r2SCAN meta-GGA run on Mg₂BaSeS₂ (Immm) finished: atomic volume = 24.2 A^3/atom
DFT-LDA run on V₂B₃ (Cmcm) finished: density of states within about 0.2 eV of the Fermi energy = 0.399 states/eV per atom
r2SCAN meta-GGA run on Ga₃AlSe₄ (C2) (remark: doubtful) finished: hole effective mass (harmonic mean over directions) = 0.665 m_e
r2SCAN meta-GGA run on PtY (P6₃/mmc) finished: calculated bandgap = 0.00 eV
r2SCAN+D3(BJ) run on ZnLi₂Br₂Cl₂ (Cmm2) finished: hole effective mass (harmonic mean over directions) = 1.100 m_e, highest Γ-point phonon frequency of the simulation cell = 385.0 cm^-1, formation energy referenced to the P-42m phases of Li₂ZnBr₄ and Li₂ZnCl₄ = 0.582 meV atom⁻¹
Hartree-Fock run on SnCuLaS₃ (P2₁/m), on the lattice of YCuSnS3 finished: calculated minimum direct band gap = 7.081 eV
DD-RSH-CAM run on GaAlAu₂S₄ (I-4), on the lattice of Ag2AlGaS4 finished: calculated minimum direct band gap = 1.787 eV
GFN1-xTB (tight binding) run on Ti₃TaC₂N₂ (I4/mmm) finished: atomic volume = 9.0 A^3/atom
GGA-PBEsol run on LuNi2Si2 (I4/mmm), +1% uniaxial strain along [100] finished: lowest Γ-point phonon frequency excluding acoustic modes (imaginary reported as negative) = 137.1 cm^-1
r2SCAN meta-GGA run on PbRbBr₃ (Pnma) finished: heat of formation = -1.58 eV per atom
r2SCAN meta-GGA run on RbLiCdO2 (C2/m), +1% biaxial strain in the (001) plane finished: energy relative to the unstrained structure = 1.083 meV atom⁻¹, average in-plane stress (tensile positive) = 1.052 GPa
HSE06 hybrid DFT run on YZn2AlSi (Imm2) finished: bulk modulus = 87 GPa